Computed values

With HSE06+D3, we obtain for C2H12Ga2N2 [P2_1/c] (external pressure of 1 GPa) a computed VBM–CBM gap of 6.01 eV.
With DD-r²SCANH, we obtain for Ba2Al2O5 [P4/mmm] (external pressure of 20 GPa) a computed VBM–CBM gap of 3.46 eV.